PET-MAD-S 1.6 (machine-learned potential) predicts that the (100) facet of YZnSn2 intermetallic (P4/nmm) (8.6 Å film) has a surface formation energy of 0.96 J m-2. GGA-PBEsol predicts that a neutral Si-on-C antisite (next to 3 Ta and 3 Ti) in TaTi2C2Si (P-3m1) (48-atom cell, from the pure elements) has an energy of formation of 3.91 eV. vdW-DF2 gives neutral interstitial F in In7As5Sb2 (Cm) (42-atom cell) a calculated electronic gap between occupied and empty levels of 0.000 eV. GGA-PBEsol gives Ta4Pt4AlIn3 (P-43m) a K0 of 180 GPa. r²SCAN gives Ta substituting for Nb in NbSe4 (C2/c) (1 in 6) a unit-cell parameter a of 8.418 angstrom, a b of 8.416 angstrom, a cell length c of 6.463 angstrom, an average bond length at the dopant site (8 nearest neighbors) of 2.676 angstrom and a relative change in volume per atom of 0.086 %. GGA-PBEsol gives AlTaO4 (P2/c) an enthalpy of formation of -3.03 eV atom⁻¹. LDA gives the (110) facet of ZnSnBi2 intermetallic (I-42d) (9.1 Å film) a valence band maximum below the vacuum level of 4.47 eV. SCAN+rVV10 predicts that the (100) surface of MgY2Cu2 (P4/mbm) (7.6 Å film) (remark: doubtful: it includes the strain energy of another functional's geometry) has a surface formation energy of 1.44 J m-2. PBEsol+DMFT gives the hafnium vanadium palladium telluride HfVPd3Te10 (P1) a maximum dynamically screened moment of a d shell in the paramagnetic state of 1.174 μB and a maximum equal-time d-shell moment of 2.144 μB. GGA-PBEsol predicts that LiAgScAlSe4 (I-4) has a density of 4.216 g/cc, a mean distance to the closest neighbouring atom of 2.461 angstrom, a unit-cell parameter a of 5.900 angstrom, a cell length c of 11.37 angstrom, an Al–neighbour distance averaged over the 4 closest atoms of 2.396 angstrom and a Sc–neighbour distance averaged over the 4 closest atoms of 2.559 angstrom. GGA-PBEsol gives a neutral Ni vacancy defect in Ni4AuAl3 intermetallic (P4/mmm) (32-atom cell, from the pure elements) an energy of formation of 0.97 eV. PET-OMAD-S (machine-learned potential) predicts that TaWCN (P-6m2) has a Hill shear modulus of 206.8 GPa, a polycrystalline Young's modulus (Hill) of 514.8 GPa, a stiffness matrix element C11 of 586.1 GPa, a stiffness matrix element C12 of 190.9 GPa, a stiffness matrix element C13 of 187.9 GPa and a stiffness matrix element C33 of 732.3 GPa. HSE gives HfMnRhGe (F-43m) a unit-cell parameter a of 6.133 angstrom, a density of 11.78 g/cc, a mean distance to the closest neighbouring atom of 2.655 angstrom and a Hf–neighbour distance averaged over the 8 closest atoms of 2.655 angstrom. GGA-PBEsol gives the (100) facet of La2Ni2Sn intermetallic (P4/mbm) (3.7 Å film) a density of states within about 0.2 eV of the Fermi energy of 1.100 states/eV per atom. PET-OMat-S (machine-learned potential) gives a neutral Sr vacancy defect (16-fold site) in Li4Sr3Si2N6 (C2/m) (45-atom cell, from the pure elements) an energy of formation of 3.43 eV. HSE gives a (001) film of YCoAl2 (about 14 Å thick, with Si for the outermost Al) a density of states within about 0.2 eV of the Fermi energy of 0.444 states/eV per atom. PBEsol+DMFT gives a (100) film of MoFePtNi (about 7 Å thick, with Mn for the outermost Fe) a maximum dynamically screened moment of a d shell in the paramagnetic state of 3.838 μB and a maximum equal-time d-shell moment of 3.947 μB. r²SCAN gives the (10-11) facet of zirconium oxide Zr3O2 (R-3c) (6.9 Å film) a mean distance to the closest neighbouring atom of 2.165 angstrom, a geometric slab thickness excluding atomic radii of 5.796 angstrom and a separation of the closest pair of atoms of 2.087 angstrom. MACE-MPA-0 (machine-learned potential) predicts that the (110) surface of Ni4AgAl5 (P4/mmm) (8.1 Å film) has a surface formation energy of 1.37 J m-2. r²SCAN predicts that the (100) facet of hafnium nickel germanide HfNiGe2 (Pmn21) (7.8 Å film) has a density of states within about 0.2 eV of the Fermi energy of 0.523 states/eV per atom. OFR2 gives substitutional Zr on the Sc site (5-fold site) in Sc8Ru2Al intermetallic (Cm) (1 in 24) a density of states within about 0.4 eV of the Fermi energy of 0.854 states/eV per atom. r²SCAN gives Ni5In2Sn intermetallic (Cmmm) a mean atomic volume of 14.0 Å³ per atom. r²SCAN predicts that a neutral Zn vacancy defect (site 1 of 2) in MgAgZn2 intermetallic (I-4m2) (32-atom cell, from the pure elements) has an energy of formation of 0.80 eV. r²SCAN+SOC gives a neutral In-on-Ti antisite in Ti3In intermetallic (Pm-3m) (32-atom cell) a density of states within about 0.4 eV of the Fermi energy of 1.229 states/eV per atom. TASK gives ordered Rb0.5K0.5MnF3 (I-42m) (remark: not the ground state) a net spin moment of 1.00 μB/atom. r²SCAN+SOC gives the calcium silver gold arsenide Ca2AgAuAs2 (P-6m2) a calculated bandgap of 0.00 eV. r²SCAN predicts that substitutional Ag on the Ru site in Ta5Ru intermetallic (P4/mmm) (1 in 4) has a density of states within about 0.4 eV of the Fermi energy of 0.806 states/eV per atom. GGA-PBEsol predicts that the (100) facet of indium bismuth sulfide InBiS2 (P21/m) (12.5 Å film) has a density of states within about 0.2 eV of the Fermi energy of 0.121 states/eV per atom. GGA-PBEsol gives the ordered In0.2Ga0.8Sb (100) surface (Imm2) (4.4 Å film) a surface formation energy of 0.45 J m-2. PET-OMat-S (machine-learned potential) predicts that AgAuCuSn intermetallic (P3m1) has a K0 of 80 GPa. r²SCAN predicts that In2AlNAs2 (P3m1) has a density of states within about 0.2 eV of the Fermi energy of 0.100 states/eV per atom. PET-OMAD-S (machine-learned potential) gives Nb2CSi (P63/mmc) an enthalpy of formation of -0.64 eV atom⁻¹.